LDA on rescaled PBEsol geometries predicts that the Co solute atom at the (111) surface of copper [Fm3̄m] (surface: unreconstructed (557), step type: A, terrace width: 12.4 Å, step length per Co: 7.6 Å, substitution site: mid-terrace Cu (top layer)) has an atomic magnetic moment of cobalt of 1.0 μ_B.

PBEsol on r2SCAN geometries gives vacancy-assisted Co migration in titanium monosilicide [Pnma] (substituting for Ti, with an Ti vacancy partner, cell setting b < c < a) a local magnetic moment on Co in the transition state of 0 μ_B.